HSE06 run on Lu2Mg3O6 (space group C2/c) finished: calculated band gap E_g = 5.83 eV
r2SCAN run on ordered Cs0.75K0.25SnP (space group P6_3mc) finished: incompressibility = 29 GPa
r2SCAN run on BaPtO3 (space group C2/m) finished: crystal density = 8.20 g/cm3, decomposition energy (negative if stable) = 24 meV atom⁻¹, cohesive energy (E_coh) = 4.96 eV/atom
r2SCAN run on Lu7Pt16Cu7BeZn (space group Imm2) finished: elastic shear modulus = 65 GPa, tensile modulus = 173 GPa
r2SCAN run on Li5Zn2GaN4 (space group I-4), (100)-oriented surface (remark: perhaps lowered by a distortion) finished: E_surf = 1.67 J/m²
r2SCAN run on Mg5Rh4Hg2 (space group P4/mmm) finished: magnetic moment = 0.00 μB/atom
r2SCANh run on GeSi11C12 (space group P31m) finished: magnetic moment = 0.00 μB/atom
r2SCAN+U+rVV10 run on Cu2O (space group C2/m) finished: elastic shear modulus = 10.9 GPa, tensile modulus = 30.9 GPa; vs measured: Cu2O (Cu2O type, Pn-3m): shear modulus 10.3 GPa (293 K, Hill average from single-crystal elastic constants, ultrasonic pulse); Cu2O (cuprite, Pn-3m): Young's modulus 30.12 GPa (293 K)